Computed values

r2SCAN meta-GGA predicts that PuScSe$_2$ (#166) has an unsigned on-site spin magnetic moment (Pu, w/ SOC) of 4.95 Bohr magnetons and a total spin magnetic moment with spin-orbit coupling of 5.44 μB per formula unit.

r2SCAN meta-GGA predicts that Au$_2$MnNb (#123) has an unsigned on-site spin magnetic moment (Mn, w/ SOC) of 4.18 Bohr magnetons.